DFT results

Y2Fe4SnSi3 (space group Amm2)
functional: DFT (PBEsol)
remark: doubtful: it relaxed to a cell whose proportions differ from the given one's by over 8%
volume: 15.5 Å³/atom

trigonal HgZnSSe (space group P3m1, No. 156), +3% (0001) biaxial strain, out-of-plane dimension fixed
functional: optPBE-vdW
calculated band gap: 0.00 eV